First-principles data

Crystal & Symmetry & Method & Remark & Net magnetic moment [μB per atom] \\
\hline
SnCs$_2$O$_3$ & No. 63 & r2SCAN & - & 0.00 \\
GaInSeS & No. 164 & rev-vdW-DF2 & - & 0.00 \\
Ta$_2$TeSe & No. 160 & optB86b-vdW & - & 0.00 \\
Ti$_2$BaSe$_4$ & No. 10 & PBEsol & the magnetic order is undecided & 0.07 \\
VAgO$_3$ & No. 161 & r2SCAN+rVV10 & - & 0.00 \\
Y2Ni2Ga7Ge & I4mm & r2SCAN & - & 0.00 \\
ZnAg$_2$Mg & No. 225 & r2SCAN & - & 0.00 \\
AcNaS$_2$ & No. 194 & r2SCAN & - & 0.00 \\
Ag$_7$Mg & No. 139 & r2SCAN & - & 0.00 \\
BeOs & No. 221 & r2SCAN & - & 0.00 \\
TaLaSr$_2$O$_6$ & No. 14 & r2SCAN & - & 0.00 \\
Li$_2$Sb & No. 189 & PBEsol & - & 0.00 \\
Pb$_3$KSbTe$_5$ & No. 12 & r2SCAN+rVV10 & - & 0.00 \\
NaCs$_2$SbSe$_4$ & No. 121 & PBEsol & - & 0.00 \\
BeSiP2 & P-4m2 & r2SCAN & - & 0.00 \\
Pb$_2$K$_2$O$_3$ & No. 166 & r2SCAN & - & 0.00 \\
BaZnSbF & P4/nmm & HSE06 & - & 0.00 \\
SnHgLi$_2$Te$_4$ & No. 82 & HSE06 & - & 0.00 \\
NiNbB$_2$ & No. 62 & r2SCAN & - & 0.00 \\
SrN$_6$ & No. 141 & r2SCAN & - & 0.00 \\
Be$_2$CuPt & No. 139 & PBEsol & - & 0.00 \\
NiLi$_2$H$_2$ & No. 139 & r2SCAN & the magnetic order is undecided & 0.02 \\
BeLiF$_3$ & No. 40 & r2SCAN+rVV10 & - & 0.00 \\
Pb$_2$TeSe & No. 166 & HSE06+D3 & - & 0.00 \\
ZrTi2Ga4 & I4/mmm & r2SCAN & - & 0.00 \\
Li$_3$SbS$_3$ & No. 160 & HSE06 & - & 0.00 \\
VSi & No. 63 & r2SCAN & - & 0.00 \\
ZrO$_2$ & No. 60 & vdW-DF3-opt2 & - & 0.00 \\
MgCaSiO$_4$ & No. 82 & r2SCAN+rVV10 & - & 0.00 \\
H$_5$O$_2$F & No. 4 & r2SCAN+rVV10 & - & 0.00 \\
TcSi & No. 221 & PBEsol & - & 0.00 \\
TlHgNa$_4$Sb & No. 160 & r2SCAN & - & 0.00 \\